Simulation summary

| formula | space group | system | method | remark | result |
|---|---|---|---|---|---|
| gaseous ZrF4(thf) | - | thf: tetrahydrofuran | PBE0-D3(BJ) | - | shortest Zr-F distance (centre to ligand) 1.905 Å; longest Zr-F distance (centre to ligand) 1.915 Å; Zr-O distance (centre to ligand) 2.325 Å; intrinsic atomic orbital charge on the central Zr 1.93 e; Bader charge on the central Zr 2.80 e |
| amorphous 2:1:1 indium-gallium-zinc oxide | - | In atom (neighbours O at 2.10, 2.14, 2.17, 2.25, 2.25 and 2.33 Å; nearest metal Ga at 3.07 Å; 4.38 Å from the defect) at an O vacancy (charge +1; the missing O was bonded to 3 In and 1 Zn; nearest metals In at 1.4 Å, In at 2.5 Å, In at 2.6 Å, Zn at 2.6 Å and Zn at 3.6 Å) | HSE06 on r2SCAN geometries | not checked against measurements; a learned potential made the glass; it may ionize in a larger cell; this method's Ga and In couplings were 30 to 70% too small in two measured radicals; the isotropic part lacks core polarization; this form is never the stable one in HSE06 | isotropic ¹¹⁵In hyperfine coupling 189 MHz; principal ¹¹⁵In hyperfine value (smallest in size) 186 MHz; principal ¹¹⁵In hyperfine value (middle in size) 186 MHz; principal ¹¹⁵In hyperfine value (largest in size) 195 MHz |
| OH-terminated amorphous HfO2 (6.7 OH nm⁻²) | - | Cl atom (bonded to Ta, and to Hf of the surface) of intact adsorbed TaCl5, coverage 0.84 per nm² | HSE06 ΔSCF on r2SCAN+rVV10 geometries | not checked against measurements; one small patch, and a learned potential made the glass; a bond of the surface opens | core-level Cl 2p3/2 binding-energy shift (relative to Cl bonded to Ta in gaseous TaCl5, 2.27 Å from its heavy neighbour) -2.90 eV |
| gaseous SiCl(SH) | - | name: chloro(sulfanyl)silicon | binary-encounter-Bethe (BEB) theory on Hartree-Fock orbitals with an ωB97M-V threshold | not checked against measurements | total electron-impact ionization cross section at 70 eV 10.3 Å²; total electron-impact ionization cross section at 100 eV 9.62 Å²; total electron-impact ionization cross section at 200 eV 7.18 Å²; total electron-impact ionization cross section at 500 eV 4.01 Å²; total electron-impact ionization cross section at 1000 eV 2.38 Å² |
| C54 titanium disilicide | Fddd | r2SCAN structure, axes a < b < c | PBEsol + Boltzmann transport with a constant mean free path | not checked against measurements | transverse orbital magnetoresistance Δρ/ρ (averaged over three axes, with field times mean free path at 100 T nm) 0.57 %; transverse orbital magnetoresistance Δρ/ρ (averaged over three axes, with field times mean free path at 1000 T nm) 24 %; longitudinal orbital magnetoresistance Δρ/ρ (averaged over three axes, with field times mean free path at 100 T nm) 0.27 %; longitudinal orbital magnetoresistance Δρ/ρ (averaged over three axes, with field times mean free path at 1000 T nm) 10 % |
| H interstitial near the interface between HfO2/SiO2 and Si0.75Ge0.25(001) strained to Si | - | 0.5 Å into the Si0.75Ge0.25 from interface 4, the lower (001) face of Si0.75Ge0.25 against SiO2, bonded to 1 Si at charge +1, bonded to 1 Si at charge -1 | TASK | one site in one model; the same calculation in HSE06 missed its lab check | effective correlation energy U (charge 0) -0.39 eV |
| polar orthorhombic (Pca21) HfO2 with Ta on 12.5% of the cation sites and N on 6.25% of the anion sites | - | stress-free, one quasi-random Hf28Ta4O60N4 cell, uniform polarization reversal with the polar and spacer layers swapping roles | HSE06 on r2SCAN+rVV10 geometries | - | computed band gap (at the transition state) 4.51 eV |
| CH3CH2CH2CH3 on Si-terminated h-MoSi2(10-11) | - | - | optB88-vdW//rev-vdW-DF2 | the same calculation in rev-vdW-DF2 missed its lab check | adsorption energy (negative if bound) -0.50 eV; formation energy (against CH4(g) and H2(g)) 1.46 eV |